DFT results

Mn2AsP [P21/c], 2 + 2 superlattice by DFT (PBEsol) => mean P–neighbor distance (8 nearest neighbors) 2.389 Å, mean As–neighbor distance (8 nearest neighbors) 2.521 Å
trigonal HfMoN2 [P-3m1, no. 164] by DFT-LDA => density of states within about 0.4 eV of the Fermi energy 0.345 states/eV per atom
Ta2Mo2CN [P2/m] by DFT (PBEsol) => volume 12.7 Å^3/atom
cubic MgInNb6 [Pm-3, no. 200], 1/1 superlattice by PET-MAD-S 1.6 (machine-learned potential) => bulk modulus 133 GPa
InTe, 2D form, 180°-twisted bilayer, Te-on-In stacking by PBE+D3(BJ) => computed smallest direct gap 1.149 eV
hexagonal Nb2CN [P-6m2, no. 187], 1/1 superlattice by DFT (PBE) => density of states within about 0.4 eV of the Fermi energy 0.504 states/eV per atom
CsCl-type MgLi by DFT (PBEsol) => computed E_gap 0.00 eV
Cd4SSe2Te [Pmmm] by DFT (PBEsol) => formation energy -0.41 eV/atom
WS2, sheet, two layers, turned 180°, S over W by r²SCAN+rVV10 => CBM depth below vacuum 3.98 eV
trigonal Ta2SnSiC4 [P3m1, no. 156], 1/1 superlattice by PET-MAD-S 1.6 (machine-learned potential) => formation energy 0.20 eV/atom
monoclinic InGaSeS [P2_1, no. 4], 2/2 superlattice by HSE06@PBE (remark: doubtful: the k-points may have missed a band edge, or a crossing of bands) => computed E_gap 1.83 eV
CoBr2, 2D form, 2L, θ = 0°, Br aligned over a deeper Br atom by rev-vdW-DF2 => CBM depth below vacuum 5.99 eV
hexagonal ZrWN2 [P-6m2, no. 187], 4/4 superlattice by DFT (PBEsol) => volume 11.0 Å^3/atom
Y2Te2Se, 2D form, 180°-twisted bilayer, Te-on-Y stacking by HSE06 hybrid DFT (remark: doubtful) => CBM depth below vacuum 4.94 eV
monoclinic CaCdCl4 [C2/m, no. 12] by SevenNet-0+D3(BJ) (machine-learned potential) => formation energy -1.93 eV/atom
monoclinic Cd3ZnS2TeSe [Pm, no. 6], 1/1 superlattice by DFT (PBE) => mean Se–neighbor distance (4 nearest neighbors) 2.654 Å, mean Te–neighbor distance (4 nearest neighbors) 2.751 Å
monoclinic InGaAlAs3 [Pm, no. 6], 1/1 superlattice by revPBE => average electron effective mass 0.04 m₀
Pb4TeSSe2 [P4mm], 1 + 1 superlattice by mBJ => computed E_gap 0.72 eV
SnBiSbS4, 2D form, 2L, parallel, top-layer S over bottom-layer Sb by PBE0@PBE (remark: doubtful) => CBM depth below vacuum 4.77 eV
hexagonal PbMgSe2 [P6_3mc, no. 186] by r2SCAN meta-GGA => hole effective mass (harmonic mean over directions) 0.561 m₀
orthorhombic ordered Al0.5Ga0.5N [Pmn2_1, no. 31], 2/2 superlattice by HSE06@PBE => computed E_gap 3.83 eV
tetragonal Sc2InGaAl2N6 [P4mm, no. 99], 1/1 superlattice by PET-OMat-S (machine-learned potential) => formation energy -0.91 eV/atom
ZnHgHf2O6 [R32], 1 + 1 superlattice by MACE-MPA-0 (machine-learned potential) => bulk modulus 174 GPa
tetragonal LaScAl2O6 [P4/mmm, no. 123], 1/1 superlattice by SevenNet-l3i5 (machine-learned potential) => volume 10.4 Å^3/atom
rhombohedral InGaSbBi [R3m, no. 160], 1/1 superlattice by PET-MAD-S 1.6 (machine-learned potential) => bulk modulus 39 GPa
WSe2, 2D form by PET-OMat-S (machine-learned potential) (remark: doubtful: it includes the strain energy of another functional's geometry) => formation energy -0.55 eV/atom
Pb2GeSn [P-4m2] by revTPSS => formation energy 0.31 eV/atom
L12 Ni3Pt [Pm-3m] by EAM (force field) => volume 11.4 Å^3/atom
Bi2Se2Te, 2D form, 180°-twisted bilayer, Se-on-Bi stacking by PBE+rVV10L => computed E_gap 0.75 eV
triclinic PdPtAs4 [P-1, no. 2], 1/1 superlattice by DFT (PBEsol) => volume 19.5 Å^3/atom
trigonal ordered AlAs0.5P0.5 [P3m1, no. 156], 3/3 superlattice by DFT (PBE) => average electron effective mass 0.40 m₀
zinc-blende GaSb by r²SCAN+rVV10 => volume 28.5 Å^3/atom